Calculated properties

crystal  symmetry  system  method  remark  result
monoclinic chlorofluoromethane (CH₂ClF)  P2₁  at 1 GPa  HSE06+D3  -  computed VBM–CBM gap 8.02 eV
monoclinic SrPbCdO₂ICl  Cm  -  PBEsol  -  V/N 23.6 A^3/atom
tetragonal BaAu₂Si₂  I4/mmm  -  HSE06  -  single-crystal elastic constant C33 149.6 GPa; single-crystal elastic constant C44 60.39 GPa; polycrystalline Poisson's ratio ν (Hill average) 0.285; polycrystalline P-wave velocity 3.950 km/s; polycrystalline transverse sound velocity 2.164 km/s; Debye temperature (elastic) 259.8 K
ScZr2Zn  I-4m2  -  PET-OMAD-S (machine-learned potential)  doubtful: the cell is unstable against strain in DFT  G_VRH 38.01 GPa; Hill-averaged Young's modulus 98.04 GPa; single-crystal elastic constant C11 107.7 GPa; single-crystal elastic constant C12 77.46 GPa; single-crystal elastic constant C13 49.30 GPa; single-crystal elastic constant C33 132.2 GPa
cubic Ti₄O  Pm-3m  -  SCAN  -  N(E) within ~0.4 eV of EF 0.793 states/eV per atom
InGaBi2S2  Cm  +3.38% shear strain between [001] and [010]  LDA  -  computed direct gap Eg,dir 0.270 eV
trigonal HfW₂C₃  P-3m1  -  BEEF-vdW  -  V/N 11.1 A^3/atom
tetragonal NbMoN  P4/nmm  -  r2SCAN+SOC  -  formation enthalpy -0.90 eV per atom